When CaIrZnIn (C2/m) is calculated with DFT-r2SCAN, the electric field gradient Vzz at Ca is -3.63 ×10²¹ V/m², the asymmetry parameter η of the Ca EFG tensor is 0.87, the absolute value of the nuclear quadrupole coupling constant of calcium is 3.58 MHz, the highest NQR transition frequency for Ca is 0.704 MHz, the electric field gradient Vzz at Zn is 6.46 ×10²¹ V/m² and the asymmetry parameter η of the Zn EFG tensor is 0.10.